First-principles data

r2SCAN meta-GGA gives tetragonal lithium strontium cobalt oxide Li2SrCoO4 (space group I-42m, tetragonal) a largest atomic magnetic moment of 2.99 Bohr magnetons, a saturation magnetic polarisation Js of 0.62 T and an E(lowest non-FM order) − E(FM) of 18 meV per magnetic atom.
DFT (PBEsol) gives tetragonal chromium silicide Cr3Si4 (space group I4/mmm, tetragonal) a B0 of 219 GPa.
r2SCAN+U+rVV10 predicts that monoclinic palladium vanadium oxide PdV2O6(021) (space group C2/c, monoclinic) has a surface energy of 0.57 J m-2.
r2SCAN meta-GGA gives tetragonal neodymium platinum aluminum silicide NdPt2AlSi(112) (space group P4/nmm, tetragonal) a surface energy of 1.30 J m-2.
the study of a defect (r2SCAN, against HSE06's band edges) gives N on O's site in ZnO (space group F-43m) a defect formation energy (DFE) with EF at the center of the band gap, under defect-favoring growth conditions of 2.37 eV.
r2SCAN meta-GGA gives tetragonal intermetallic AuZn4 (space group I4/m, tetragonal) a formation energy of -0.10 eV/atom.
r2SCAN meta-GGA gives the (101) surface of Fe5Pt (space group Cmmm) a surface energy of 2.48 J m-2.
r2SCAN meta-GGA gives tetragonal yttrium zirconium nitride Y4ZrN5 (space group I4/m, tetragonal) a B0 of 187 GPa.
DFT (PBEsol) predicts that tetragonal intermetallic Sc2Ni2Sn (space group P4/mbm, tetragonal) has a net magnetic moment μ of 0.00 Bohr magnetons per atom.
r2SCAN meta-GGA predicts that orthorhombic strontium oxide SrO3 (space group Aea2, orthorhombic) has a separation between the STH level and the top of the valence band of 2.12 eV and a self-trapping energy of the hole polaron of 0.865 eV.
r2SCAN meta-GGA predicts that orthorhombic calcium zinc silicide Ca2Zn5Si(013) (space group Amm2, orthorhombic) has a surface energy of 0.96 J m-2.
r2SCAN meta-GGA gives the (010) surface of Y3Cu5 (space group Cmcm) a r2SCAN Ead(H2O) of -0.95 eV, a r2SCAN Ead(NH3) of -1.02 eV and a ΔEad(H2O) − ΔEad(NH3) from DFT with r²SCAN of 0.073 eV.